crystal; symmetry; system; theory; remark; result; experiment
MgCuSTe; No. 123; P = 3 GPa; PBEsol+D3(BJ); -; average volume per atom 18.0 Å³ per atom; -
Ag3CuSe2; No. 155; -; PET-OMAD-S (machine-learned potential); -; average volume per atom 20.2 Å³ per atom; -
Mg2HgCdSe4; No. 156; -; TASK; -; calculated band gap 1.76 eV; -
Sn4SSeTe2; No. 123; in the unit cell of Ge4SSeTe2; GGA-PBEsol; -; calculated band gap 0.00 eV; -
CoAl4Cu3; No. 156; -; EAM (force field); doubtful: it relaxed to a cell whose proportions differ from the given one's by over 8%; "Hill-averaged shear modulus G_H 26.84 GPa; polycrystalline Young's modulus (Hill) 72.81 GPa; C11 129.4 GPa; C12 78.18 GPa; C13 56.19 GPa; C33 122.9 GPa"; -
Cu4ZnCdSi2S4Se4; No. 1; +1% [010] uniaxial strain, lateral dimensions fixed; DFT-LDA; -; calculated direct gap E_g,dir 0.827 eV; -
Tl4CdHgSi2S8; No. 111; -; HSE; -; "threshold energy for strong absorption (10 per micrometer) 2.716 eV; reflectance R at λ = 589 nm 24.00 %; n(589 nm) 2.921; n(193 nm) 2.147; k (193 nm) 2.032"; -
ScPt5Sb; No. 123; P = 3 GPa; r²SCAN; -; relative volume variation -1.490 %; -
YRhH6; R-3m; -1% uniaxial strain along [0001]; PBE0; -; calculated band gap 2.62 eV; -
Ca2Al2Se3Te2; No. 164; -; MGGAC; -; calculated direct gap E_g,dir 3.294 eV; -
L12 Ni3Si; -; shear strain of +2.4% between the [110] and [001] directions; GGA-PBEsol; -; calculated band gap 0.00 eV; unstrained Ni3Si (Pm-3m): band gap 0 eV (metallic, no gap)
Ni5Si; No. 189; -; MVS; -; density of states within about 0.2 eV of the Fermi energy 1.188 states/eV per atom; -
LaCrC2; No. 38; parallel spins; PBEsol+SOC; -; calculated band gap 0.00 eV; -
BaMnBi2O8; No. 12; -; r²SCAN; -; highest spin moment of any atom 2.762 μ_B; -
Ti4Ge2SnPb; No. 10; -; HSE; -; calculated band gap 0.00 eV; -
FePt2Ni; No. 123; -; r²SCAN; -; net magnetization 1.27 μB/atom; -
Nb2Sn3SSe9; P3m1; +4.5% biaxial strain in the (0001) plane; rev-vdW-DF2; -; calculated band gap 0.00 eV; -
Pt2SeO; P4/mmm; -; TPSS; -; calculated band gap 0.00 eV; -
Pt2Ge2TeSe; No. 4; -; r²SCAN; -; formation energy -0.52 eV atom⁻¹; -
InAlSb2; No. 160; +1% (0001) biaxial strain; r²SCAN; -; average volume per atom 32.7 Å³ per atom; -
PtCo4In; No. 187; -; r²SCAN; -; calculated band gap 0.00 eV; -
Zr4FeNiSb2; Pm; -; MACE-MPA-0 (machine-learned potential); -; average volume per atom 19.7 Å³ per atom; -
SrS3; P-421m; -; MACE-MPA-0 (machine-learned potential); -; "Hill-averaged shear modulus G_H 7.84 GPa; polycrystalline Young's modulus (Hill) 21.68 GPa; C11 49.90 GPa; C12 46.50 GPa; C13 14.04 GPa; C33 40.82 GPa"; -
CuY2PSe2; No. 119; -; GGA-PBEsol; doubtful: the cell is unstable against strain in DFT; "C11 80.55 GPa; C12 44.16 GPa; C13 53.81 GPa; C33 65.62 GPa; C44 -18.97 GPa"; -
MgY2Ag; No. 46; -; GGA-PBEsol; -; "density of states within about 0.4 eV of the Fermi energy 0.926 states/eV per atom; total energy with respect to the P4mm-ordered phase 21.51 meV per atom"; -
V2Cu3; No. 139; -; MACE-MPA-0 (machine-learned potential); -; lowest Γ-point phonon frequency excluding acoustic modes (imaginary reported as negative) 98.19 cm-1; -
CdHgSe2; R3m; -; Stillinger-Weber (force field); -; "Hill-averaged shear modulus G_H 24.40 GPa; polycrystalline Young's modulus (Hill) 63.40 GPa; C11 88.17 GPa; C12 36.12 GPa; C13 33.42 GPa; C33 90.95 GPa"; -
CsErCdTe3; No. 63; -; r²SCAN; -; highest spin moment of any atom 2.842 μ_B; -
AuSnSb; No. 198; +2% (001) biaxial strain; MS1; -; density of states within about 0.4 eV of the Fermi energy 0.423 states/eV per atom; -
PuSi3; No. 123; -; r2SCAN-L; -; "density of states within about 0.4 eV of the Fermi energy 0.758 states/eV per atom; highest spin moment of any atom 4.544 μ_B"; -
BaMgAg2V2O8; No. 147; under uniaxial strain of +0.8% in the [0001] direction; PET-OMat-S (machine-learned potential); -; average volume per atom 14.3 Å³ per atom; -
SrHgF4; No. 63; -; r²SCAN; -; m_e* 0.54 m₀; -